Compound; Case; Functional; Remark; Reaction enthalpy at 298 K [eV]
reaction Ru(C6H6)(tmm)(g) + 8 O3(g) → Ru(s) + C6H6(g) + 4 CO2(g) + 3 H2(g) + 8 O2(g); tmm: trimethylenemethane; ωB97M-V with measured sublimation enthalpies; this method missed its lab check; -33.71
reaction MoO2I2(g) + Si2H6(g) → Mo(s) + 2 SiO(g) + 3 H2(g) + 2 I(g); -; ωB97M(2) with measured sublimation enthalpies; the same calculation in ωB97M-V missed its lab check; 4.49